DFT results

Calculations on a neutral vacancy on the rhodium sublattice (V_Rh) (12-fold site) in Ce₄Rh₁₂Si [No. 229] (34-atom supercell, referenced to the pure elements) with HSE06 (remark: doubtful: it includes the strain energy of another functional's geometry) yield a formation energy of 1.80 eV.

With PBEsol, we obtain for a neutral vacancy on the niobium sublattice (V_Nb) (site 4 of 6) in Nb₁₄WRh [No. 65] (32-atom supercell, referenced to the pure elements) a formation energy of 3.44 eV.

Calculations on a neutral vacancy on the tantalum sublattice (V_Ta) (site 3 of 3) in HfTa₅Mo₆ [No. 71] (24-atom supercell, referenced to the pure elements) with PBEsol yield a formation energy of 4.86 eV.

With HSE06, we obtain for a neutral sulfur self-interstitial (Sᵢ) in Mg₃Zn₄S₂Se₅ [No. 160] (42-atom supercell, referenced to the pure elements) (remark: doubtful: it includes the strain energy of another functional's geometry) a formation energy of 1.38 eV.

With PET-MAD-S 1.6 (machine-learned potential), we obtain for a neutral vacancy on the tungsten sublattice (V_W) (site 1 of 3) in NbW₃S₃Se₅ [No. 8] (24-atom supercell, referenced to the pure elements) (remark: doubtful: it includes the strain energy of another functional's geometry) a formation energy of 4.82 eV.

Calculations on a neutral vacancy on the oxygen sublattice (V_O) (next to 1 Hf and 2 Ti) in Hf₂TiGeO₈ [No. 10] (24-atom supercell, referenced to the pure elements) with HSE06 (remark: doubtful: it includes the strain energy of another functional's geometry) yield a formation energy of 5.87 eV.

Calculations on a neutral vacancy on the yttrium sublattice (V_Y) (next to 5 Bi and 1 Se) in Y₅Bi₄Se [No. 87] (30-atom supercell, referenced to the pure elements) with r2SCAN+SOC (remark: doubtful: it includes the strain energy of another functional's geometry) yield a formation energy of 2.55 eV.

With vdW-DF-cx, we obtain for a neutral vacancy on the iridium sublattice (V_Ir) in IrInO₄ [No. 109] (24-atom supercell, referenced to the pure elements) a formation energy of 5.40 eV.

Calculations on a neutral vacancy on the palladium sublattice (V_Pd) (next to 2 Mg, 8 Pd and 2 Pt) in Mg₂Pt₃Pd₈ [No. 2] (26-atom supercell, referenced to the pure elements) with MACE-MPA-0 (machine-learned potential) yield a formation energy of 1.19 eV.

With vdW-DF2, we obtain for a neutral Pd vacancy (site 3 of 3) in Sr2Pd4P3Sb [P-4m2] (30-atom cell, from the pure elements) (remark: doubtful: it includes the strain energy of another functional's geometry) a formation energy of 0.02 eV.

With HSE06, we obtain for a neutral vacancy on the tantalum sublattice (V_Ta) in TaW₆Mo [No. 65] (32-atom supercell, referenced to the pure elements) (remark: doubtful: it includes the strain energy of another functional's geometry) a formation energy of 4.96 eV.

Calculations on a neutral vacancy on the rhodium sublattice (V_Rh) in CuRhSiS₄ [No. 74] (56-atom supercell, referenced to the pure elements) with BLYP yield a formation energy of 3.52 eV.

Calculations on a neutral vacancy on the antimony sublattice (V_Sb) (site 3 of 8) in In₃GaAl₄Sb₈ [No. 6] (32-atom supercell, referenced to the pure elements) with PET-MAD-S 1.6 (machine-learned potential) yield a formation energy of 2.29 eV.

Calculations on a neutral Mn-on-Co antisite (next to 4 B, 7 Co and 4 Mn) in MnCo3B2 [Fmm2] (36-atom cell, from the pure elements) with MACE-MPA-0 (machine-learned potential) yield a formation energy of -0.28 eV.

Calculations on a neutral interstitial lithium atom (Liᵢ) in CsClF₆ [No. 148] (24-atom supercell, referenced to the pure elements) with PBEsol yield a formation energy of -3.54 eV.

With PET-OMat-S (machine-learned potential), we obtain for neutral palladium on the aluminum site (Pd_Al) in Hf₂PdAl₃ [No. 194] (36-atom supercell, referenced to the pure elements) a formation energy of -0.65 eV.

With MACE-MPA-0 (machine-learned potential), we obtain for a neutral vacancy on the zinc sublattice (V_Zn) (site 1 of 3) in HgZn₅S₄Te₂ [No. 146] (24-atom supercell, referenced to the pure elements) a formation energy of 2.56 eV.

Calculations on a neutral interstitial lithium atom (Liᵢ) in Sc₂Br₂Cl [No. 12] (30-atom supercell, referenced to the pure elements) with r2SCAN+D3(BJ) yield a formation energy of -0.40 eV.

With rVV10, we obtain for a neutral vacancy on the selenium sublattice (V_Se) (site 7 of 10) in Zr₂TiSn₂Se₁₀ [No. 156] (45-atom supercell, referenced to the pure elements) a formation energy of 0.90 eV.

Calculations on a neutral vacancy on the gold sublattice (V_Au) in Ti₃Rh₄Au [No. 166] (32-atom supercell, referenced to the pure elements) with r2SCAN+SOC (remark: doubtful: it includes the strain energy of another functional's geometry) yield a formation energy of 1.59 eV.

Calculations on neutral tellurium on the scandium site (Te_Sc) (site 2 of 2) in Sc₆As₅Te [No. 12] (36-atom supercell, referenced to the pure elements) with MS1 (remark: doubtful: it includes the strain energy of another functional's geometry) yield a formation energy of 5.05 eV.

Calculations on a neutral P interstitial in Al4P3As [Amm2] (32-atom cell, from the pure elements) with r²SCAN yield a formation energy of 3.71 eV.

Calculations on a neutral Zn vacancy (site 1 of 4) in Cd2Zn4SeTe5 [P1] (24-atom cell, from the pure elements) with PET-OMAD-S (machine-learned potential) yield a formation energy of 2.23 eV.

With r2SCAN+SOC, we obtain for a neutral Pd-on-Zr antisite in ZrIr2Pd [P4/mmm] (32-atom cell, from the pure elements) a formation energy of 4.30 eV.